Simulation summary

Formula; Space group; Case; Method; Remark; Result
one Ni atom on a free-standing trigonal-prismatic (1H) TaS2 monolayer missing one S atom from its upper face; -; -; rev-vdW-DF2; the same calculation in r2SCAN+rVV10 missed its lab check; "binding energy (at its deepest site, against the free atom, positive if bound) 4.44 eV; energy relative to the free atom (at the transition state for passing through) -2.32 eV; energy relative to bulk Ni (at its deepest site) 0.44 eV; energy relative to bulk Ni (at the transition state for passing through) 2.55 eV; energy relative to an adatom on the pristine sheet (at its deepest site) -0.13 eV; energy relative to an adatom on the pristine sheet (at the transition state for passing through) 1.98 eV"
Be5Pd; No. 216; r2SCAN-optimized geometry; PBEsol + Boltzmann transport with a constant mean free path; not checked against measurements; "transverse orbital magnetoresistance Δρ/ρ (averaged over three axes, with field times mean free path at 100 T nm) 0.97 %; transverse orbital magnetoresistance Δρ/ρ (averaged over three axes, with field times mean free path at 1000 T nm) 68 %; longitudinal orbital magnetoresistance Δρ/ρ (averaged over three axes, with field times mean free path at 100 T nm) 0.21 %; longitudinal orbital magnetoresistance Δρ/ρ (averaged over three axes, with field times mean free path at 1000 T nm) 4.3 %"
atomic N adsorbed on Ni-terminated δ-Ni2Si(100) (axes b < a < c); -; slab area 1.05 × 10⁻¹⁴ cm² per cell; optB88-vdW//rev-vdW-DF2; not checked against measurements; "mean formation energy per adsorbate (1.0 per nm², against N2(g)) 0.12 eV; mean formation energy per adsorbate (3.8 per nm², against N2(g)) 0.24 eV"
amorphous InGaZnO_x (In/Ga/Zn molar ratio 1/3/6); -; "Zn atom (bonded to 4 O; 3.02 Å from the defect) at interstitial H (charge -1; as a hydroxyl; nearest metals Zn at 2.5 Å, Zn at 2.6 Å, In at 2.7 Å, Ga at 3.0 Å and Zn at 3.0 Å)"; LAK on r2SCAN geometries; "such values missed their lab check; a learned potential made the glass; it may ionize in a larger cell; metals trap two of the electrons, and in HSE06 such forms are almost never as stable as charge +1; includes a lasting rearrangement of the glass; the sign means little, as η is near 1"; quadrupole coupling C_Q of ⁶⁷Zn 20.1 MHz